FeV(BO3)2 (No. 149) | G₀W₀@HSE06 | least direct gap within one spin by G0W0 from HSE06 3.38 eV | splitting of the conduction edge between the spins by G0W0 from HSE06 1.66 eV | band gap by G0W0 from HSE06 3.31 eV | splitting of the valence edge between the spins by G0W0 from HSE06 1.44 eV
MnF6 (No. 2) | G₀W₀@HSE06 | least direct gap within one spin by G0W0 from HSE06 3.85 eV | splitting of the conduction edge between the spins by G0W0 from HSE06 1.49 eV | band gap by G0W0 from HSE06 3.79 eV | splitting of the valence edge between the spins by G0W0 from HSE06 0.33 eV